| compound | space group | case | theory | result | experimental value |
|---|---|---|---|---|---|
| tetragonal rutile stannic oxide | - | (100) in-plane biaxial strain of -0.75% | QSGW | computed energy band gap 4.04 eV | unstrained SnO2 (tetragonal, P42/mnm): band gap = 3.6 eV |
| Na2AgF3 | Immm | - | r2SCAN meta-GGA | min. optical phonon freq. at Γ (imag. as negative) 77.76 cm⁻¹; relative permittivity εr (electronic contribution, averaged over directions) 2.395; direction-averaged n(0) 1.548 | - |
| IrSr2H5 | No. 107 | uniaxial strain ∥ [001]: +3.6%, transverse dimensions constant | r2SCAN meta-GGA | ΔE vs. the undeformed cell 5.213 meV per atom; longitudinal stress in uniaxial tension (+) or compression (−) 3.280 GPa | - |
| Mn4STe3 | No. 160 | constrained to the Zn4STe3 lattice | BLYP | computed energy band gap 0.00 eV | - |
| Mn2Ru4Al3In3 | I4/mmm | - | GGA-PBEsol | mean density of states in a window of roughly ±0.4 eV centred on EF 0.644 states/eV per atom; spin polarization around the Fermi energy -25.74 %; shear modulus (VRH average) 63.71 GPa; VRH-averaged elastic modulus E 168.3 GPa; elastic stiffness constant C11 262.6 GPa; elastic stiffness constant C12 62.28 GPa | - |
| NiGe | P213 | - | HSE06 hybrid DFT | computed energy band gap 0.00 eV | - |
| Cu2SnSb | R3m | on the lattice of Au2SnSb | HSE06 hybrid DFT | computed energy band gap 0.00 eV | - |
| PNO2F6 | C2/m | at 2 GPa | HSE06+D3 | computed minimum direct energy gap 5.950 eV | - |